Simulation summary

[DFT-HSE06] Bi2Pt2O7 in Fd-3m, Pt on Bi's site: (+/−) defect level above the top of the valence band = 0.65 eV, (+/−) defect level below the bottom of the conduction band = 1.44 eV
[r²SCAN+rVV10 with HSE06 band edges] Ba3In2P4 in C2/c, antisite In on the Ba sublattice (In_Ba), site 4e at 0 0.1 0.25 (remark: further charges may be stable): (+/0) defect level above the top of the valence band = 0.72 eV, (+/0) defect level below the bottom of the conduction band = 1.10 eV, (0/−) defect level above the top of the valence band = 0.81 eV, (0/−) defect level below the bottom of the conduction band = 1.01 eV